DFT results

[HSE] NiCuAl2 (Fm-3m), Zn substituting for Al, 1 in 16 (remark: doubtful: it includes the strain energy of another functional's geometry): substitution energy E_sub = 0.48 eV
[r²SCAN] TiAl3-type Pd3In (I4/mmm), Cu substituting for In, 1 in 8 (remark: doubtful): substitution energy E_sub = 1.98 eV